First-principles data

When cubic Rh (space group Fm-3m, No. 225) is calculated with DFT (PBE), the bulk modulus is 254 GPa. As measured, it has a bulk modulus of 276 GPa (fcc).
We ran SevenNet-0 (machine-learned potential) on hexagonal HfN (space group P6_3/mmc, No. 194) and found that its bulk modulus is 273 GPa. In the lab, HfN (Fm-3m) shows a bulk modulus of 260 GPa.
We ran GFN1-xTB (tight binding) on tetragonal SiC3 (space group P-4m2, No. 115) and found that its bulk modulus is 314 GPa.
We ran MACE-MPA-0 (machine-learned potential) on monoclinic In2Hf2O7 (space group C2/m, No. 12) and found that its bulk modulus is 102 GPa.
We ran DFT (PBE) on LaGaAl2O6 (space group R3) and found that its bulk modulus is 173 GPa.
When hexagonal Mg4AsI5 (space group P-62m, No. 189) is calculated with SevenNet-l3i5 (machine-learned potential), the bulk modulus is 24 GPa.
We ran MACE-MPA-0 (machine-learned potential) on hexagonal Sc2GaN3 (space group P-6m2, No. 187) and found that its bulk modulus is 146 GPa.
When MnSn3Te4 (space group Pm-3m) is calculated with DFT (PBE) (remark: not the ground state), the bulk modulus is 43 GPa.
When L10 CoPt is calculated with SevenNet-0 (machine-learned potential), the bulk modulus is 213 GPa.
When orthorhombic CoPtGeSi (space group Pmn2_1, No. 31) is calculated with SevenNet-0 (machine-learned potential), the bulk modulus is 147 GPa.
We ran SevenNet-0 (machine-learned potential) on Heusler Co2FeIn (space group Fm-3m, No. 225) and found that its bulk modulus is 197 GPa.
We ran revPBE on fcc Cu and found that its bulk modulus is 127 GPa. As measured, Cu (Fm-3m) has a bulk modulus of 140 GPa (293 K, soft).
We ran SevenNet-0+D3(BJ) (machine-learned potential) on trigonal Al4Te2SeS (space group P3m1, No. 156) and found that its bulk modulus is 34 GPa.
When wurtzite SiGe (space group P63mc) is calculated with PET-OMAD-S (machine-learned potential), the bulk modulus is 77 GPa.
When Li3Ag (space group I4/mmm) is calculated with DFT (PBE), the bulk modulus is 26 GPa.
When trigonal Ti4CN3 (space group P-3m1, No. 164) is calculated with MACE-MPA-0 (machine-learned potential), the bulk modulus is 272 GPa.